Simulation summary

Q: What does HSE06 hybrid DFT give for Ca2ScNbO6 in P21/c?
A: The calculated band gap E_g is 4.91 eV.

Task: estimate the the study of a defect (r²SCAN+rVV10, against HSE06's band edges) result for the tellurium vacancy (VTe) in cadmium zinc telluride CdZnTe2 in I-42d.
Answer: defect formation energy E_f (E_F at midgap, most favorable chemical potentials) 1.84 eV

Q: What does r2SCAN meta-GGA give for RhIr3 in P-6m2?
A: The formation energy per atom is 0.06 eV atom⁻¹.

Q: What does r2SCAN meta-GGA give for the (111) surface of Fe2O3 in Ia-3 (on: cation) (remark: with the H2O split)?
A: The energy of adsorption of H2O at a metal or metalloid ion site is -1.08 eV and the adsorption energy difference (H2O minus NH3) at a metal or metalloid cation site is -0.09 eV.

Task: estimate the DFT (PBEsol) result for the neodymium cobalt germanide Nd2CoGe2 in C2/m.
Answer: formation energy per atom -0.71 eV atom⁻¹

Task: estimate the the study of adsorption in HSE06+D4 (starting from r²SCAN+rVV10's structures) result for the (010) surface of Ba6Mn5O16 in Cmce.
Answer: energy of adsorption of CO from the D4-corrected HSE06 hybrid functional -0.37 eV

Q: What does r²SCAN+rVV10 give for a (0001) slab of InSb2Te4 in R-3m?
A: The electron work function is 4.66 eV.

Task: estimate the r²SCAN+rVV10 result for TbAgAs2 in Pnma.
Answer: formation energy per atom -0.91 eV atom⁻¹

Q: What does r2SCAN meta-GGA give for a (110) slab of actinium gallium nitride AcGaN in P4/nmm?
A: The electron work function is 2.17 eV.

Task: estimate the r²SCAN+rVV10 result for the calcium terbium selenide CaTb2Se4 in Pnma.
Answer: bulk modulus 59 GPa

Task: estimate the r²SCAN+rVV10 result for the Hf-Sn compound Hf3Sn in Cmcm.
Answer: magnetization M 0.00 μB/atom

Q: What does r2SCAN meta-GGA give for 4H-BaMnO3?
A: The bulk modulus is 135 GPa.